Calculated properties

Q: What does DFT (PBE) give for AuMnSi (space group F-43m, no. 216) (remark: without LO-TO splitting)?
A: The highest phonon wavenumber at q = 0 (without LO–TO splitting) is 224 cm^-1.

Task: estimate the DFT-LDA result for PbSiSb2 (space group R3m) (at 2 GPa).
Answer: mean Fermi velocity ⟨vF⟩ 9.271 10⁵ m/s